Calculations on a substitutional nitrogen impurity (N_O) in amorphous InGaZnO4 (parent site O, CN = 3: Ga (1.89 Å), Zn (1.95 Å), In (2.12 Å)) with HISS (remark: a learned potential made the glass; not checked against measurements, and a related check on crystals missed; one site in one model) yield a reaction energy of filling the O vacancy (negative if favourable) (from ½N2, charge 0 when empty and -1 when filled, Fermi level at the conduction band minimum) of -0.90 eV and a reaction energy of filling the O vacancy (negative if favourable) (from ½N2, charge +2 when empty and -1 when filled, Fermi level at the conduction band minimum) of -1.52 eV.